DFT results

Task: estimate the SCAN result for Sc2Ti3N4 (space group P-3m1) (-1% biaxial strain parallel to (0001)).
Answer: N(E) within ~0.2 eV of EF 0.420 states/eV per atom

Q: What does r2SCAN+rVV10 give for FeSi (space group Pm-3m) (+0.5% biaxial strain in the (111) plane) (remark: doubtful: the k-mesh, or the interpolation on it, may be too coarse)?
A: The N(E) within ~0.2 eV of EF is 0.279 states/eV per atom and the mean Fermi speed is 1.521 10⁵ m/s.

Task: estimate the HSE06 hybrid DFT result for InFeIr2 (space group Fm-3m) (on the lattice of MgFeIr2).
Answer: N(E) within ~0.2 eV of EF 0.392 states/eV per atom, DOS spin polarization near EF -25.24 % and largest local magnetic moment (spin contribution) 3.550 Bohr magnetons

Q: What does DFT (PBEsol) give for GeSi7C2 (space group Imm2)?
A: The N(E) within ~0.2 eV of EF is 0.093 states/eV per atom.

Task: estimate the r2SCAN meta-GGA result for RhAg3Cu4 (space group P2/m) (+2.4% biaxial strain parallel to (001)).
Answer: N(E) within ~0.2 eV of EF 0.486 states/eV per atom, E_strain 11.67 meV/atom and average of the two in-plane principal stresses (tension taken as positive) 5.095 GPa

Q: What does DFT (PBEsol) give for Co7RuNi2 (space group P3m1)?
A: The N(E) within ~0.2 eV of EF is 1.010 states/eV per atom, the DOS spin polarization near EF is -49.75 % and the largest local magnetic moment (spin contribution) is 1.675 Bohr magnetons.

Q: What does PBEsol+SOC give for MgMn2B2 (space group I4/mmm)?
A: The N(E) within ~0.2 eV of EF is 0.648 states/eV per atom, the largest local magnetic moment (spin contribution) is 0.501 Bohr magnetons and the largest magnitude of the atomic orbital moment μL is 0.009 Bohr magnetons.

Q: What does SOGGA give for hexagonal WC ([11-20] axis strained uniaxially by -1.5%)?
A: The N(E) within ~0.2 eV of EF is 0.139 states/eV per atom, the E_strain is 4.836 meV/atom and the uniaxial stress (tension positive) is -10.17 GPa.

Q: What does DFT (PBEsol) give for WPd4 (space group I4/m) (at the lattice parameters of WNi4)?
A: The N(E) within ~0.2 eV of EF is 0.547 states/eV per atom.

Task: estimate the DFT (PBEsol) result for Ti3Ru2Fe (space group P4/mmm).
Answer: N(E) within ~0.2 eV of EF 0.324 states/eV per atom

Q: What does GAM give for Pt5Cu3 (space group Cmmm)?
A: The N(E) within ~0.2 eV of EF is 0.882 states/eV per atom.

Q: What does r2SCAN meta-GGA give for Ba2IrPtS6 (space group Fm-3m) (remark: doubtful)?
A: The N(E) within ~0.2 eV of EF is 1.287 states/eV per atom.

Task: estimate the HSE06 hybrid DFT result for Mn3FeB3C (space group Pm) (+0.8% biaxial strain in the (001) plane) (remark: doubtful: it relaxed to a cell whose proportions differ from the given one's by over 8%).
Answer: N(E) within ~0.2 eV of EF 0.222 states/eV per atom, DOS spin polarization near EF -11.55 %, largest local magnetic moment (spin contribution) 3.464 Bohr magnetons, E_strain 1.345 meV/atom and average of the two in-plane principal stresses (tension taken as positive) 3.047 GPa

Task: estimate the LAK result for BiGaTe3 (space group R3m) (on the lattice of BiSbTe3).
Answer: N(E) within ~0.2 eV of EF 0.693 states/eV per atom

Q: What does GAM give for WRu3 (space group Imm2) ([001] axis strained uniaxially by -3%)?
A: The N(E) within ~0.2 eV of EF is 0.841 states/eV per atom and the mean Fermi speed is 4.349 10⁵ m/s.

Task: estimate the r2SCAN meta-GGA result for Au2AsSe (space group R-3m).
Answer: N(E) within ~0.2 eV of EF 0.420 states/eV per atom and mean Fermi speed 8.543 10⁵ m/s

Task: estimate the r2SCAN meta-GGA result for Cs3O4F (space group I4/mmm).
Answer: N(E) within ~0.2 eV of EF 1.595 states/eV per atom

Task: estimate the WC result for MgInSnSb (space group P4mm).
Answer: N(E) within ~0.2 eV of EF 0.396 states/eV per atom and mean Fermi speed 9.317 10⁵ m/s

Task: estimate the rSCAN result for 1T-ZrTe2 ([1-100] axis strained uniaxially by +0.8%).
Answer: N(E) within ~0.2 eV of EF 0.231 states/eV per atom and mean Fermi speed 3.863 10⁵ m/s

Q: What does revTPSS give for MgPtNiIn (space group F-43m) (at p = 8 GPa)?
A: The N(E) within ~0.2 eV of EF is 0.491 states/eV per atom and the mean Fermi speed is 6.882 10⁵ m/s.

Task: estimate the r2SCAN meta-GGA result for Fe4CoNi2 (space group Fmm2) (+2% biaxial strain parallel to (001)).
Answer: N(E) within ~0.2 eV of EF 0.701 states/eV per atom, DOS spin polarization near EF -60.40 %, largest local magnetic moment (spin contribution) 2.956 Bohr magnetons, E_strain 9.599 meV/atom and average of the two in-plane principal stresses (tension taken as positive) 6.234 GPa

Q: What does DFT (PBEsol) give for NiAu3InBi (space group P3m1) (remark: doubtful: it relaxed to a cell whose proportions differ from the given one's by over 8%)?
A: The N(E) within ~0.2 eV of EF is 0.379 states/eV per atom.

Task: estimate the MS2 result for CaRhFeAsP (space group Imm2) (sheared by +1.5% between the [010] and [001] axes).
Answer: N(E) within ~0.2 eV of EF 0.400 states/eV per atom

Q: What does DFT-LDA give for Nb5Sn (space group Cmmm)?
A: The N(E) within ~0.2 eV of EF is 0.861 states/eV per atom.

Task: estimate the SCAN result for WMoPd4 (space group P4/mmm).
Answer: N(E) within ~0.2 eV of EF 0.712 states/eV per atom

Q: What does vdW-DF-C09 give for Mn2STe (space group Pmc21)?
A: The N(E) within ~0.2 eV of EF is 0.536 states/eV per atom, the DOS spin polarization near EF is -56.34 % and the largest local magnetic moment (spin contribution) is 4.511 Bohr magnetons.

Q: What does vdW-DF-cx give for V3Mo2 (space group R-3m) ([11-20] axis strained uniaxially by +3%)?
A: The N(E) within ~0.2 eV of EF is 0.945 states/eV per atom.

Q: What does r2SCAN meta-GGA give for MnPt2Al (space group Cmmm) (ε_biax = +3% in the (010) plane, all other strains zero) (remark: not the ground state)?
A: The N(E) within ~0.2 eV of EF is 0.341 states/eV per atom, the mean Fermi speed is 6.434 10⁵ m/s, the DOS spin polarization near EF is 18.44 %, the largest local magnetic moment (spin contribution) is 4.222 Bohr magnetons, the orbital magnetic moment μL of the most magnetic species is 0.024 Bohr magnetons and the E_strain is 31.04 meV/atom.

Task: estimate the GAM result for Ba2CuO2ClBr (space group I4mm) (on the lattice of Sr2CuO2ClBr).
Answer: N(E) within ~0.2 eV of EF 0.128 states/eV per atom

Q: What does r2SCAN meta-GGA give for Mg2CoZn3 (space group R-3m) (+1.2% shear strain between [11-20] and [1-100])?
A: The N(E) within ~0.2 eV of EF is 0.481 states/eV per atom, the E_strain is 0.389 meV/atom and the σ_shear is 0.694 GPa.

Task: estimate the r2SCAN+rVV10 result for 1T-HfTe2.
Answer: N(E) within ~0.2 eV of EF 0.166 states/eV per atom and mean Fermi speed 3.702 10⁵ m/s

Q: What does DFT (PBEsol) give for Ba4Ga3Pb (space group Pmm2) (at the lattice parameters of Ba4Ga3Ge)?
A: The N(E) within ~0.2 eV of EF is 1.067 states/eV per atom.